Computed values

Bi₂Ca₃PdSn₃ (P6̄2m) by r2SCAN+rVV10 => magnitude of the Bi quadrupole coupling constant 700 MHz, Bi NQR frequency ν_NQR (highest line) 117 MHz
Gd₂I₂Te (R3̄m) by r2SCAN+rVV10 => density of states at the Fermi energy 0.32 per eV per atom
AgBaMg₄ (Pmma) by r²SCAN => ρλ product along the least favorable axis 33.5 ×10⁻¹⁶ Ω m²
C₁₅H₁₇AuBrN₅ (P1̄) by r2SCAN+rVV10 => energy above the hull (EAH) 218 meV per atom, energy of cohesion 4.77 eV per atom, crystal density 2.19 g/cc, ΔEf with SOC -0.031 eV per atom
Ca₅Mg₃ (P4/mmm) by r²SCAN => absorption cross section per particle volume (C_abs/V) for a small sphere immersed in water, 400 to 700 nm 47 μm²/μm³, absorption cross section per particle volume (C_abs/V) for a small sphere immersed in water, 700 to 1350 nm 4.6 μm²/μm³
Cr₆PdS₈ (R3̄) by r²SCAN => electron effective mass 4.30 m_e
AuGeS (Pmn2₁) by r²SCAN => modulus of rigidity (G) 21.5 GPa, E-modulus 59.5 GPa, Poisson's ratio σ 0.39, crystal density 8.26 g/cc, bulk modulus 86.7 GPa, universal anisotropy 0.57
CoPd3Au (Cm) by r²SCAN => D(EF) with spin-orbit interaction 0.59 per eV per atom
Tl2Pu3TeO12 (P-1) by r2SCAN+U => mean atoms-in-molecules (AIM) charge on Tl 0.80 e, mean atoms-in-molecules (AIM) charge on Pu 2.66 e, mean atoms-in-molecules (AIM) charge on Te 3.44 e, mean atoms-in-molecules (AIM) charge on O -1.09 e
Ir₄P₄Sc₃ (Immm) by r²SCAN => imaginary part of the interband dielectric function at 3 eV 18, imaginary part of the interband dielectric function at 5 eV 11
Bi₄NiPa₂ (P4̄m2) by r2SCAN+rVV10 => ⟨V_Bader⟩(Pa) 23.4 Å³, ⟨V_Bader⟩(Ni) 15.2 Å³, ⟨V_Bader⟩(Bi) 30.6 Å³
Ag₃AlLa₂Zn₄ (P4̄m2) by r²SCAN => imaginary part of the interband dielectric function at 0.5 eV 119, imaginary part of the interband dielectric function at 0.75 eV 59, imaginary part of the interband dielectric function at 1 eV 33, imaginary part of the interband dielectric function at 1.25 eV 23, imaginary part of the interband dielectric function at 1.5 eV 15, imaginary part of the interband dielectric function at 2 eV 13